Calculations on the point defect V_Ni⁰ in half-Heusler ThNiSn with r2SCAN yield a total magnetic moment change ΔM upon vacancy formation of 0.00 μB. Calculations on the (121) surface of TbFeO3 (terbium orthoferrite) (space group Pnma) with r2SCAN yield a molecular H2 adsorption energy (DFT, r2SCAN) of -0.12 eV. Calculations on Ba3SrSb2O9 (space group P-1) with HSE06 yield a theoretical minimum vertical gap between the valence and conduction bands of 5.24 eV and a theoretical energy gap including spin-orbit interaction of 5.13 eV. With r2SCAN+D4, we obtain for α-mercurous molybdate (remark: without LO-TO splitting) a highest-frequency Γ mode without LO–TO splitting of 894 cm⁻¹.